Simulation summary

compound, space group, measured, method, result
tetragonal Cu₂PS₄, I4̄2m, -, r2SCAN, crystallographic density D_x 3.49 g cm⁻³; signed distance to the hull of all other phases (positive above) -3 meV per atom; cohesive energy E_c 3.61 eV per atom; density of states at the Fermi energy 0.69 per eV per atom
orthorhombic yttrium aluminum telluride (Y₂AlTe), Cmcm, -, HSE06, crystallographic density D_x 5.09 g cm⁻³; signed distance to the hull of all other phases (positive above) -28 meV per atom
triclinic gadolinium copper oxide (Gd₃CuO₆), P1̄, -, PBEsol, crystallographic density D_x 8.01 g cm⁻³; signed distance to the hull of all other phases (positive above) 9 meV per atom
monoclinic yttrium disulfide, C2/m, YS2 (phase not stated): density = 4.35 g/cm³ (x-ray), r2SCAN, crystallographic density D_x 3.69 g cm⁻³; signed distance to the hull of all other phases (positive above) 3 meV per atom; cohesive energy E_c 5.34 eV per atom
tetragonal intermetallic GdNbRu₂, P4/mmm, -, r2SCAN, crystallographic density D_x 10.51 g cm⁻³; signed distance to the hull of all other phases (positive above) -6 meV per atom; cohesive energy E_c 6.07 eV per atom; density of states at the Fermi energy 0.42 per eV per atom
3R-niobium diselenide, -, NbSe2 (P63/mmc): density = 6.28 g/cm³, vdW-DF3-opt2, crystallographic density D_x 6.41 g cm⁻³; signed distance to the hull of all other phases (positive above) 6 meV per atom; density of states at the Fermi energy 0.95 per eV per atom
rhombohedral Zr₂PTe, R3m, -, r2SCAN, crystallographic density D_x 6.57 g cm⁻³; signed distance to the hull of all other phases (positive above) 76 meV per atom; cohesive energy E_c 5.56 eV per atom; density of states at the Fermi energy 0.52 per eV per atom
β-zinc orthoarsenite, -, "Zn3As2O6 (reinerite, Pbam): density = 4.28 g/cm³ (calculated from X-ray cell)", r2SCAN, crystallographic density D_x 4.33 g cm⁻³; signed distance to the hull of all other phases (positive above) -25 meV per atom; cohesive energy E_c 3.99 eV per atom
CsCl-type TiFe, -, density = 6.5 g/cm³ (CsCl type), r2SCAN, crystallographic density D_x 6.79 g cm⁻³; signed distance to the hull of all other phases (positive above) -49 meV per atom; cohesive energy E_c 4.90 eV per atom; density of states at the Fermi energy 0.19 per eV per atom
Sc2Mo, P4/nmm, -, r2SCAN+rVV10, crystallographic density D_x 4.86 g cm⁻³; signed distance to the hull of all other phases (positive above) 54 meV per atom; cohesive energy E_c 4.76 eV per atom; density of states at the Fermi energy 0.75 per eV per atom
θ-alumina, C2/m, density = 3.69 g/cm³ (θ); Al2O3 (phase not stated): cohesive energy = 6.39 eV per atom, r2SCAN, crystallographic density D_x 3.62 g cm⁻³; signed distance to the hull of all other phases (positive above) 21 meV per atom; cohesive energy E_c 6.43 eV per atom
trigonal intermetallic TiNi₃Al₂, P3̄m1, -, r2SCAN, crystallographic density D_x 6.28 g cm⁻³; signed distance to the hull of all other phases (positive above) 11 meV per atom; cohesive energy E_c 4.94 eV per atom; density of states at the Fermi energy 0.55 per eV per atom
mitrofanovite Pt₃Te₄, R3̄m, -, rev-vdW-DF2, crystallographic density D_x 10.88 g cm⁻³; signed distance to the hull of all other phases (positive above) -6 meV per atom; density of states at the Fermi energy 0.31 per eV per atom
trigonal Ti₈In₄BN₃, P3̄m1, -, r2SCAN, crystallographic density D_x 6.27 g cm⁻³; signed distance to the hull of all other phases (positive above) 37 meV per atom; cohesive energy E_c 5.24 eV per atom; density of states at the Fermi energy 0.58 per eV per atom
tetragonal intermetallic Hf₂Pd₉Hg, P4/mmm, -, r2SCAN, crystallographic density D_x 13.16 g cm⁻³; signed distance to the hull of all other phases (positive above) -2 meV per atom; cohesive energy E_c 4.87 eV per atom; density of states at the Fermi energy 0.28 per eV per atom
hexagonal intermetallic Y₃Th, P6₃/mmc, -, r2SCAN, crystallographic density D_x 6.19 g cm⁻³; signed distance to the hull of all other phases (positive above) 75 meV per atom; cohesive energy E_c 4.50 eV per atom; density of states at the Fermi energy 1.35 per eV per atom
hexagonal Y₃CuGeSe₇, P6₃, "density = 5.773 g/cm³ (hexagonal, calculated from X-ray cell)", r2SCAN, crystallographic density D_x 5.63 g cm⁻³; signed distance to the hull of all other phases (positive above) 11 meV per atom; cohesive energy E_c 4.64 eV per atom
tetragonal YSbTe, P4/nmm, -, r2SCAN+rVV10, crystallographic density D_x 6.70 g cm⁻³; signed distance to the hull of all other phases (positive above) -68 meV per atom; cohesive energy E_c 4.53 eV per atom; density of states at the Fermi energy 0.17 per eV per atom
monoclinic Cu₂CdGeSe₃S, Cm, -, r2SCAN+rVV10, crystallographic density D_x 5.51 g cm⁻³; signed distance to the hull of all other phases (positive above) 8 meV per atom; cohesive energy E_c 3.53 eV per atom
orthorhombic intermetallic Nb₂Pd, Fmmm, -, r2SCAN, crystallographic density D_x 9.64 g cm⁻³; signed distance to the hull of all other phases (positive above) -11 meV per atom; cohesive energy E_c 5.90 eV per atom; density of states at the Fermi energy 0.661 per eV per atom
monoclinic intermetallic Pd₇Au₅, C2/m, -, r2SCAN+rVV10, crystallographic density D_x 15.18 g cm⁻³; signed distance to the hull of all other phases (positive above) 36 meV per atom; cohesive energy E_c 4.24 eV per atom; density of states at the Fermi energy 1.01 per eV per atom
monoclinic intermetallic SrAg₂In₃, C2/m, -, r2SCAN, crystallographic density D_x 7.14 g cm⁻³; signed distance to the hull of all other phases (positive above) 29 meV per atom; cohesive energy E_c 2.77 eV per atom; density of states at the Fermi energy 0.33 per eV per atom
orthorhombic AgPS, Pnma, -, r2SCAN, crystallographic density D_x 4.55 g cm⁻³; signed distance to the hull of all other phases (positive above) 35 meV per atom; cohesive energy E_c 3.23 eV per atom
PbCuAsO4, P-1, -, r2SCAN+U+rVV10, crystallographic density D_x 6.62 g cm⁻³; signed distance to the hull of all other phases (positive above) 7 meV per atom
tetragonal Nd(HCO₂)(SO₄)·H₂O, P4₁, -, r2SCAN, crystallographic density D_x 3.54 g cm⁻³; signed distance to the hull of all other phases (positive above) 44 meV per atom
Ta2Se, C2/m, -, r2SCAN, crystallographic density D_x 13.20 g cm⁻³; signed distance to the hull of all other phases (positive above) 47 meV per atom; cohesive energy E_c 6.63 eV per atom; density of states at the Fermi energy 0.50 per eV per atom
orthorhombic nitrosyl fluoride, P2₁2₁2₁, "NOF (solid): density = 1.719 g/cm³ (solid, below melting point)", optB86b-vdW, crystallographic density D_x 1.87 g cm⁻³; signed distance to the hull of all other phases (positive above) -27 meV per atom
rhombohedral lithium lutetium oxide (Li₃LuO₃), R3̄, -, r2SCAN, crystallographic density D_x 5.53 g cm⁻³; signed distance to the hull of all other phases (positive above) 39 meV per atom; cohesive energy E_c 5.14 eV per atom
CdAu2GeS4, Pna21, -, r2SCAN, crystallographic density D_x 6.03 g cm⁻³; signed distance to the hull of all other phases (positive above) 46 meV per atom; cohesive energy E_c 3.30 eV per atom
rhombohedral bismuth selenide (Bi₁₆Se₃), R3̄m, -, r2SCAN+rVV10, crystallographic density D_x 9.29 g cm⁻³; signed distance to the hull of all other phases (positive above) 8 meV per atom; cohesive energy E_c 2.68 eV per atom; density of states at the Fermi energy 0.11 per eV per atom
titanite-type CaAlTaO₅, -, -, r2SCAN, crystallographic density D_x 5.41 g cm⁻³; signed distance to the hull of all other phases (positive above) 7 meV per atom; cohesive energy E_c 6.80 eV per atom
olivine cadmium orthogermanate, -, "density = 6.4 g/cm³ (olivine, direct density measurement)", r2SCAN, crystallographic density D_x 6.24 g cm⁻³; signed distance to the hull of all other phases (positive above) -33 meV per atom; cohesive energy E_c 4.05 eV per atom